| Formula | Case | Functional | Remark | Result |
|---|---|---|---|---|
| one sulfur atom incorporated substitutionally on the titanium sublattice 4.2 Å beneath the C49-TiSi<sub>2</sub>(021) surface terminated by silicon | axes a < c < b, S relaxes off the site | r2SCAN+rVV10 on rescaled rev-vdW-DF2 geometries | the same calculation in rev-vdW-DF2 missed its lab check on pure metals; the real surface would probably be partly covered by its own adatoms | incorporation energy of S in place of Ti (vs. gaseous H<sub>2</sub>S less H<sub>2</sub> for S, crystalline Ti for the removed atom) 4.67 eV |
| Mg in place of one Si atom 0.4 Å below the Si-terminated ZrSi2(021) surface | axes c < a < b | BEEF-vdW on rescaled rev-vdW-DF2 geometries | the same calculation in rev-vdW-DF2 missed its lab check on pure metals | substitutional formation energy E<sub>form</sub> (Mg supplied by solid magnesium, Si removed to solid silicon) 0.49 eV; seg. energy (ref. like site at depth 5.3 Å, negative favors this site) -0.73 eV |
| single Zn-for-Ru substitution 4.2 Å under the mixed Al–Ru termination of RuAl(110) | - | r2SCAN+rVV10 on rescaled rev-vdW-DF2 geometries | the same calculation in rev-vdW-DF2 missed its lab check on pure metals; the slab may have a lower magnetic state | substitutional formation energy E<sub>form</sub> (Zn supplied by solid zinc, Ru removed to solid ruthenium) 0.47 eV |
| single Ni-for-Ti substitution 3.1 Å under the mixed Si–Ti termination of TiSi(210) | axes b < c < a | BEEF-vdW on rescaled rev-vdW-DF2 geometries | the same calculation in rev-vdW-DF2 missed its lab check on pure metals | substitution energy relative to bulk Ti and ferromagnetic bulk Ni 2.06 eV; seg. energy (ref. like site at depth 5.1 Å, negative favors this site) -0.03 eV |
| Zn_Ta substitutional defect in amorphous Ta<sub>39</sub>Al<sub>14</sub>N<sub>47</sub> | mean over sites | PBEsol on r2SCAN geometries | not checked against measurements; a learned potential made the glass | energy of substitution with Zn and Ta chemical potentials taken from the bulk elements 2.16 eV |
| W in place of one Al atom 2.9 Å below the Al-terminated NiAl(100) surface | - | RPBE on rescaled rev-vdW-DF2 geometries | the same calculation in rev-vdW-DF2 missed its lab check on pure metals; the clean slab may be magnetic | substitutional formation energy E<sub>form</sub> (W supplied by solid tungsten, Al removed to solid aluminum) 2.27 eV |
| one Nb dopant at a first-layer Pd lattice site of the Pd(111) slab | - | BEEF-vdW on rescaled rev-vdW-DF2 geometries | the same calculation in rev-vdW-DF2 missed its lab check on pure metals | substitutional formation energy E<sub>form</sub> (Nb supplied by solid niobium, Pd removed to solid palladium) -1.84 eV; seg. energy (ref. like site at depth 4.5 Å, negative favors this site) 0.83 eV |
| Pt in place of one Ru atom 2.3 Å below the Ru(10-11) surface | - | r2SCAN+rVV10 on rescaled rev-vdW-DF2 geometries | the same calculation in rev-vdW-DF2 missed its lab check on pure metals | substitutional formation energy E<sub>form</sub> (Pt supplied by solid platinum, Ru removed to solid ruthenium) 0.29 eV; seg. energy (ref. like site at depth 4.4 Å, negative favors this site) 0.33 eV |
| one In dopant at a first-layer Mo lattice site of the Mo(111) slab | - | BEEF-vdW on rescaled rev-vdW-DF2 geometries | the same calculation in rev-vdW-DF2 missed its lab check on pure metals | ΔE for host + InH<sub>3</sub>(g) → host with In in place of one Mo + 3/2 H<sub>2</sub>(g) + Mo(s) -3.27 eV; seg. energy (ref. like site at depth 5.2 Å, negative favors this site) -2.78 eV |
| P_Zr substitutional defect in amorphous Zr<sub>41</sub>Si<sub>11</sub>N<sub>48</sub> | mean over sites | DFT (r2SCAN) | not checked against measurements; a learned potential made the glass | energy of substitution with P and Zr chemical potentials taken from the bulk elements 3.61 eV |
| Li on Ta's site in amorphous Ta75Si25 | mean over sites | DFT (r2SCAN) | not checked against measurements; a learned potential made the glass | energy of substitution with Li and Ta chemical potentials taken from the bulk elements 0.94 eV |
| single Mo-for-Si substitution 3.3 Å under the mixed Ni–Si termination of NiSi(010) | axes b < a < c | BEEF-vdW on rescaled rev-vdW-DF2 geometries | the same calculation in rev-vdW-DF2 missed its lab check on pure metals | substitutional formation energy E<sub>form</sub> (Mo supplied by solid molybdenum, Si removed to solid silicon) 1.82 eV; seg. energy (ref. like site at depth 5.0 Å, negative favors this site) -0.97 eV |
| single Ta_Ti substitution 0.2 Å below the (100) surface of TiN | - | r2SCAN+rVV10 on rescaled rev-vdW-DF2 geometries | the same calculation in rev-vdW-DF2 missed its lab check on pure metals | substitutional formation energy E<sub>form</sub> (Ta supplied by solid tantalum, Ti removed to solid titanium) 1.49 eV |
| single Sc-for-Ti substitution 1.3 Å under the terminating Al plane of Al<sub>3</sub>Ti(110) | - | BEEF-vdW on rescaled rev-vdW-DF2 geometries | the same calculation in rev-vdW-DF2 missed its lab check on pure metals | substitutional formation energy E<sub>form</sub> (Sc supplied by solid scandium, Ti removed to solid titanium) 0.18 eV; seg. energy (ref. like site at depth 4.0 Å, negative favors this site) -0.02 eV |
| Re_Ta substitutional defect in amorphous Ta<sub>40</sub>W<sub>35</sub>Si<sub>25</sub> | mean over sites | RPBE on r2SCAN geometries | not checked against measurements; a learned potential made the glass; only 2 sites gave a value | energy of substitution with Re and Ta chemical potentials taken from the bulk elements 0.35 eV |
| Pd_Ta substitutional defect in amorphous Ta<sub>40</sub>W<sub>35</sub>Si<sub>25</sub> | mean over sites | DFT (r2SCAN) | not checked against measurements; a learned potential made the glass; only 2 sites gave a value | energy of substitution with Pd and Ta chemical potentials taken from the bulk elements 0.32 eV |